Simulation summary

The (010) facet of CuRb2S4V (space group Fddd, No. 70) (slab thickness = 16.6 Å) was studied in PBEsol, where its surface energy equals 0.28 J/m2.
The (11-20) facet of CaHgI2 (space group R-3m, No. 166) (slab thickness = 6.6 Å) was studied in PET-OMat-S (machine-learned potential), where its surface energy equals 0.16 J/m2.